First-principles data

Calculations on the reaction O-H* + MoCl5 → O-MoCl4* + HCl at a full inhibitor layer of HCOOH (bound by HCOOH + OH* → CHO2* + H2O; 4.1 per nm²), less one molecule per cell, on amorphous SiO2 with 4.1 OH/nm² (1.45 nm² cell) with HSE06-D3(BJ)//r²SCAN+rVV10 (remark: not checked against measurements; one patch of a glass that a learned potential made; the slab has a lower form) yield a transition-state energy relative to the separated reactants of 0.88 eV, an activation barrier relative to the adsorbed state of 1.89 eV, a ΔETS = ETS(with inhibitor) − ETS(without inhibitor), best site on each surface of 1.39 eV, an E(adsorbed products) − E(separated reactants) of -0.24 eV and a reaction energy between isolated reactants and isolated products of 0.20 eV.